First-principles data

hexagonal AsC₂Hf₄Sb in P6̄m2, Ti-for-Hf substitution (site 1 of 2), substitution level 1/16
functional: DFT-HSE06
substitution energy: 0.34 eV

triclinic MoV₃W₃ in P1̄, Fe-for-Mo substitution, substitution level 1/4
functional: DFT-HSE06
density of states within about 0.4 eV of the Fermi level: 0.527 states/eV per atom

FeCoB2 in Pmc21
functional: PET-OMat-S (machine-learned potential)
energy of mixing from FeB and CoB in the Pnma structure: 14.56 meV/atom

trigonal GaIn₂PSb₂ in P3m1, neutral Ga-on-P antisite defect, 24-atom cell, μi = μi(pure element)
functional: DFT-HSE06
remark: doubtful: it includes the strain energy of another functional's geometry
formation energy: 1.85 eV

monoclinic Nb₂Te₃ in P2₁/m, (110) face, film 9.5 angstroms in thickness
functional: DFT-r2SCAN
ionization energy: 3.87 eV

cubic GaPdRhZn in F4̄3m
functional: DFT-PBEsol
formation energy: -0.61 eV/atom

orthorhombic manganese tetraboride in Pnnm
functional: DFT-r2SCAN
density of states within about 0.2 eV of the Fermi level: 0.106 states/eV per atom
spin polarisation near the Fermi level: -22.14 %
largest spin moment on one atom: 0.698 μB

delafossite copper gallium oxide in R3̄m, P-for-Ga substitution, with 14.3% phosphorus
functional: DFT-PBEsol
median energy of the optical transitions: 4.428 eV

Sc2ZnGa, (110) film, about 9 Å thick, with Al for the outermost Ga
functional: WC
work function: 3.84 eV

Au5Cu4 in I4/mmm, (001) surface, 3.6 Å film
functional: DFT-HSE06
remark: doubtful
work function: 4.66 eV

zinc telluride, Ru-for-Zn substitution, substitution level 1/16
functional: r2SCAN+rVV10
net spin moment of the cell: 2 μB
largest spin moment on one atom: 1.466 μB

triclinic Li₄S₆SiSn in P1
functional: DFT-PBEsol
remark: doubtful
hole mass (harmonic mean over directions): 1.633 m_e

hexagonal BaGe₂YZn₂ in P6₃/mmc
functional: DFT-HSE06
density of states within about 0.4 eV of the Fermi level: 0.447 states/eV per atom

orthorhombic CuMgS₄Sn in Imma, Zn-for-Mg substitution, substitution level 1/4
functional: MACE-MPA-0 (machine-learned potential)
substitution energy: 1.41 eV

trigonal Bi₂RuZr₆ in P31m
functional: rev-vdW-DF2
density of states within about 0.4 eV of the Fermi level: 0.950 states/eV per atom

MgY2F8 in C2/m
functional: HISS
calculated band gap: 10.76 eV

trigonal Mo₂S₅Te₃Ti₂ in P3m1, neutral Te vacancy (site 3 of 3), 36 atoms/cell
functional: r2SCAN+SOC
density of states within about 0.4 eV of the Fermi level: 0.517 states/eV per atom

tetragonal Au₂CoSc₃ in P4/mmm
functional: DFT-HSE06
density of states within about 0.4 eV of the Fermi level: 0.464 states/eV per atom
spin polarisation near the Fermi level: 8.12 %
largest spin moment on one atom: 1.645 μB

monoclinic GeNi₅ in C2/m, (100) face, film 7.4 angstroms in thickness
functional: HISS
calculated band gap: 0.00 eV

rhombohedral double perovskite Ba₂IrLaO₆, F-for-O substitution, substitution level 1/18
functional: DFT-PBEsol
substitution energy: -1.08 eV

monoclinic HfS₈Sn₃ in Pm, In-for-Sn substitution (site 2 of 3), substitution level 1/6
functional: MACE-MPA-0+D3(BJ) (machine-learned potential)
substitution energy: 0.47 eV

MoNi2Si2 in P4/mbm
functional: DFT-HSE06
remark: doubtful: it includes the strain energy of another functional's geometry
formation energy: -0.47 eV/atom

monoclinic Ag₄AlCu₄ in Cm
functional: PET-OMat-S (machine-learned potential)
elastic Debye temperature: 243.4 K

Ga2SeS in Imm2, sheet, 1 layer
functional: r2SCAN+D3(BJ)
remark: doubtful
mean electron effective mass: 0.46 m_e